Formula; Space group; Case; Functional; Remark; Result
bare GaAs(110); -; band of the As-Si stretch of Si bonded to As and three C (one mode per cell) at the reacting site after the step SiMe3(NMe2) → SiMe3* + NMe2*, 1.4 nm² cell; PBEsol; the product may have lower forms; harmonic wavenumber 325 cm⁻¹
adsorbate-free Cu(110); -; "band of the rock of CH3 bonded to N (mixed with the antisymmetric N-C stretch of CH3 bonded to N; the 4th highest in wavenumber of 4 such; one mode per cell) at the reacting site after the step SiMe3(NMe2) → SiMe3* + NMe2*, 1.1 nm² surface cell"; PBEsol; "such values missed their lab check in r2SCAN+rVV10; the product may have lower forms"; harmonic wavenumber 1012 cm⁻¹
β-Si3N4(0001) surface terminated with 6.0 NH2 and 6.0 NH per nm²; -; band of the antisymmetric N-H stretch of weakly hydrogen-bonded NH2 bonded to Si (one mode per cell) at the reacting site after the step N-H* + N-Hf(NH2)3* → (N)2Hf(NH2)2* + NH3 (earlier: HfCl4 binds at N-H and loses Cl as HCl, then NH3 replaces the grafted group's Cl with NH2, releasing HCl (three times)), 1.5 nm² surface cell; PBEsol; "such values missed their lab check in r2SCAN+rVV10; the product may have lower forms"; harmonic wavenumber 3524 cm⁻¹
adsorbate-free Mo(110); -; "gain peak (mostly the C-O stretch of CO bonded to W; the higher in wavenumber of 2 such) in the infrared difference spectrum (after less before, reacting groups only, field normal to the surface, 20 cm-1 line width) of the step W(CO)6 → W(CO)5* + CO*, 1.1 nm² surface cell"; r²SCAN+rVV10; "such values missed their lab check in r2SCAN+rVV10; the product may have lower forms"; harmonic wavenumber 2093 cm⁻¹
amorphous SiO2 with 4.1 OH per nm²; -; "band of the Hf-N stretch of N bonded to two C and Hf (mixed with the skeletal bend at N bonded to two C and Hf; N-C stretch of CH2 bonded to C and N; the lower in wavenumber of 2 such; 2 modes per cell) at the reacting site before the step O-H* + O-Hf(NEtMe)3* → (O)2Hf(NEtMe)2* + HNEtMe (earlier: Hf(NEtMe)4 binds at O-H and loses NEtMe as HNEtMe), 1.5 nm² cell"; rev-vdW-DF2; "such values missed their lab check in r2SCAN+rVV10; one small patch, and a learned potential made the glass"; intensity-weighted band center in the harmonic approximation 501 cm⁻¹
adsorbate-free Ru(0001); -; band of the scissor of CH2 bonded to C and three Ru (one mode per cell) at the reacting site after the step ZnEt2 → ZnEt* + Et*, 1.0 nm² surface cell; r²SCAN+rVV10; "such values missed their lab check in r2SCAN+rVV10; the product may have lower forms"; "harmonic wavenumber 1190 cm⁻¹; harmonic wavenumber with deuterium substituted for hydrogen 834 cm⁻¹"
(110)-oriented germanium with hydrogen surface termination outside the reaction site; -; band of the wag of BH2 bonded to Ge (one mode per cell) at the reacting site after the step BH3(g) → BH2* + H* (at two bonded surface atoms (bare Ge and bare Ge)), 1.4 nm² surface cell; r²SCAN+rVV10; the product may have lower forms; "harmonic wavenumber 861 cm⁻¹; harmonic wavenumber with deuterium substituted for hydrogen 677 cm⁻¹"
2H-MoS2; P63/mmc; pair made of the Mo vacancy and a H interstitial, 2H polytype, at the measured lattice, charge -3, Cs symmetry, local vibrational mode: the highest of 3, mainly a stretch of S-H; PBEsol; the structure may be metastable in r2SCAN; harmonic wavenumber 2390 cm⁻¹
GaSb; -; substitutional S impurity at the Sb site, charge +1, Td symmetry, local vibrational mode: the only one, mostly of atoms other than the defect's S, in a phonon gap; PBEsol at r²SCAN's lattice; its lab check passed, but had no case like this; harmonic wavenumber for a supercell of 64 lattice sites with single-k-point sampling 165 cm⁻¹
H-covered In0.5Ga0.5P(001)-2×2; -; "band of the symmetric C-H stretch of CH3 bonded to Zn (one mode per cell) at the reacting site after the step Zn(CH3)2(g) + H* → ZnCH3* + CH4(g) (at a surface P atom; with one H on each dimer), 1.3 nm² cell"; PBEsol; the product may have lower forms; harmonic wavenumber 2961 cm⁻¹
hydroxylated α-Al2O3(0001), with 15.3 bridging OH per nm²; -; "band of the antisymmetric Al-O stretch of O bonded to two Al and Hf (mixed with the skeletal bend at Hf bonded to Cl and three O; 3 modes per cell) at the reacting site after the step O-H* + (O)2HfCl2* → (O)3HfCl* + HCl (earlier: HfCl4 binds at O-H and loses Cl as HCl, then the grafted group loses Cl as HCl to another O-H), 1.4 nm² cell"; r²SCAN+rVV10; "such values missed their lab check in r2SCAN+rVV10; the product may have lower forms; less sure, as it couples to atoms that were held"; "intensity-weighted band center in the harmonic approximation 639 cm⁻¹; harmonic wavenumber with deuterium substituted for hydrogen 636 cm⁻¹"
(2×1) reconstruction of clean Si(001); -; band of the symmetric Sn-H stretch of SnH3 bonded to Ge (one mode per cell) at the reacting site after the step SnH4(g) → SnH3* + H* (at neighbouring atoms of two dimers in one row (bare Ge and bare Ge)), 2.4 nm² surface cell; rev-vdW-DF2; the product may have lower forms; harmonic wavenumber 1822 cm⁻¹